PBEsol+DMFT at 600 K with a fixed double counting, paramagnetic predicts that Mn6N in C2/m, monoclinic has a calculated paramagnetic-phase band gap from dynamical mean-field theory of 0.0 eV, a highest DMFT-calculated instantaneous local moment along the quantization axis of 3.65 μ_B and a DMFT local moment m_loc on long timescales of 3.46 μ_B.
r²SCAN+rVV10 gives Mg3KCs2P3 in P4/nmm, tetragonal a formation energy per atom of -0.81 eV/atom.
r2SCAN meta-GGA predicts that marcasite lithium superoxide(1 0 1) surface in Pnnm, orthorhombic has an ionization potential of 4.56 eV.
r²SCAN+rVV10 predicts that RhAlS3 in R-3, rhombohedral has a density of 4.38 g/cm^3 and a cohesive energy (E_coh) of 4.61 eV/atom.
r²SCAN+rVV10 gives Sn4PoSe3 in Pm-3m, cubic a density of 6.63 g/cm^3, a signed distance to the hull of all other phases (positive above) of 88 meV/atom, a cohesive energy (E_coh) of 3.36 eV/atom and an electronic density of states at the Fermi level N(EF) of 0.03 per eV per atom.
r2SCAN meta-GGA predicts that Nb5Ti2ScS12 in P321, trigonal has a net spin moment of 0.00 Bohr magnetons per atom.
G0W0 with spin-orbit coupling predicts that HgLi2SiTe4 in I-4, tetragonal has a calculated band-gap energy of 2.52 eV.
r²SCAN+U gives Ru2VO5 in P2/c a maximum on-site magnetic moment of 1.24 μ_B, a saturation magnetization of 0.00 T and a Fermi-level spin polarization magnitude of 100 %.
r²SCAN+rVV10 predicts that LiGeTe2(1 0 0) surface in P-1, triclinic has an ionization potential of 4.65 eV.
r2SCAN meta-GGA predicts that CaCu2O2 in I41/amd has a cell volume per atom of 13.1 Å³/atom.
r2SCAN meta-GGA predicts that Ga7ZnAu4(1 1 0) surface in P-43m, cubic has a surface formation energy of 0.88 J/m^2.
r2SCAN meta-GGA gives Sc2BaO4 in C2/c, monoclinic a formation energy per atom of -3.60 eV/atom.
DD-r²SCANH with spin-orbit coupling gives Ag3VO4 in Pmn21 a calculated band-gap energy of 2.72 eV.
r2SCAN meta-GGA predicts that CrHf4C3P2 in P-3m1, trigonal has a bulk modulus B0 of 190 GPa.
r2SCAN meta-GGA gives Ta7IrHf4Ba6Tl6O36 in R-3m, rhombohedral a bulk modulus B0 of 165 GPa.
r²SCAN+rVV10 predicts that WIr2O7 in P2_1/c, monoclinic has a cell volume per atom of 11.1 Å³/atom.